Calculations on AgHfZr (P4/nmm) with HSE06 yield a computed band gap of 0.00 eV. With DD-PBE0, we obtain for Cu$_4$Cs$_4$TeSe$_3$ (Cm) a computed band gap of 3.42 eV. Calculations on AlNaTe$_2$ (I-42d) (at the lattice parameters of AgAlTe$_2$) with HSE06 (remark: without LO-TO splitting) yield a top optical phonon of 353 cm⁻¹. Calculations on ZnNb$_2$Hf$_2$ (I4/mmm) with optB86b-vdW yield a volume of 18.6 Å³ per atom. Calculations on PdSr$_3$Ba (I4mm) with PBEsol yield a bulk modulus of 16 GPa. With SevenNet-l3i5 (machine-learned potential), we obtain for LiAlSnS4 (I-4) an elastic constant C44 of 23.49 GPa, a Poisson's ratio (Hill average) of 0.258, a longitudinal speed of sound in a polycrystal of 3.973 km/s, a transverse speed of sound in a polycrystal of 2.269 km/s and an elastic Debye temperature of 260.1 K. With HSE12, we obtain for Ru$_5$NiTi (P4/mmm) a volume of 13.9 Å³ per atom. With PBEsol, we obtain for NiPt$_2$Fe (P4/mmm) (uniaxially strained by -2.25% along [001], zero transverse strain) a density of states within about 0.2 eV of the Fermi level of 0.881 states/eV per atom, a mean Fermi velocity of 3.277 10⁵ m/s, a spin polarisation near the Fermi level of -54.35 %, a largest spin moment on one atom of 3.133 μB, an energy relative to the unstrained cell of 7.081 meV/atom and a uniaxial stress, positive in tension of -7.751 GPa. Calculations on ordered AlAs$_{0.5}$Sb$_{0.5}$ (R3m) with PBEsol yield an elastic constant C13 of 33.08 GPa, an elastic constant C33 of 120.5 GPa, an elastic constant C44 of 28.84 GPa, a Poisson's ratio (Hill average) of 0.271, a Vickers hardness (empirical estimate) of 4.980 GPa and a longitudinal speed of sound in a polycrystal of 5.113 km/s. Calculations on SrAgCuSi2 (F222) with PBEsol yield a lattice constant a of 5.995 Å, a lattice constant b of 6.011 Å, a lattice constant c of 10.12 Å, a density of 5.743 g/cm³, a mean distance to the nearest neighbour of 2.601 Å and a mean distance from Ag to its 4 nearest neighbours of 2.510 Å. With r²SCAN, we obtain for RbCdF2Cl (P4mm) a lattice constant a of 4.269 Å, a lattice constant c of 6.225 Å, a density of 3.972 g/cm³, a mean distance to the nearest neighbour of 2.393 Å and a mean distance from Cl to its nearest neighbour of 2.485 Å. With r²SCAN, we obtain for SnGaYLa (Amm2) a resistivity at 300 K of 68.4 μΩ cm. With PET-MAD-S 1.6 (machine-learned potential), we obtain for Al$_2$Ga$_4$SbAs$_5$ (C2) a volume of 19.4 Å³ per atom. With r2SCAN+D3(BJ), we obtain for Mg$_3$CdSeTe$_3$ (R3m) (under an applied pressure of 2 GPa) (remark: without LO-TO splitting) a top optical phonon of 329 cm⁻¹. Calculations on Zn$_2$AgCa (R3m) with PET-MAD-S 1.6 (machine-learned potential) (remark: without LO-TO splitting) yield a top optical phonon of 194 cm⁻¹. Calculations on Pb$_3$Ge$_2$Si (P3m1) with r2SCAN+rVV10 yield a volume of 30.8 Å³ per atom. With RS-DDH, we obtain for PbSnSi$_2$O$_8$ (Cmm2) a computed band gap of 3.14 eV. Calculations on GeSb$_2$Se$_4$ (R-3m) (under an applied pressure of 0.5 GPa) with HISS+SOC yield a computed smallest direct gap of 0.368 eV. Calculations on zinc metasilicate (ZnSiO$_3$) (Amm2) with r²SCAN yield an energy of formation of -2.38 eV per atom. Experiment gives ZnSiO3 (phase not stated) a formation enthalpy of -1263 kJ/mol, or -2.6171 eV/atom (298 K). With HISS, we obtain for Zn$_2$CuNb (P4/mmm) (remark: without LO-TO splitting) a top optical phonon of 229 cm⁻¹. Calculations on OsLaH$_6$ (R-3m) (at the lattice parameters of ThOsH$_6$) with r2SCAN+SOC yield a density of states within about 0.2 eV of the Fermi level of 0.186 states/eV per atom, a largest spin moment on one atom of 0.712 μB and a largest orbital moment on one atom, in size of 0.022 μB. Calculations on InYSbAsO$_8$ (I-4m2) with MACE-MPA-0 (machine-learned potential) yield an energy of formation of -1.96 eV per atom. With PBEsol, we obtain for Nb3In (Cmcm) an energy of formation of -0.03 eV per atom. With r²SCAN, we obtain for Sc$_2$RbCl$_7$ (Cmmm) (remark: without LO-TO splitting) a top optical phonon of 302 cm⁻¹.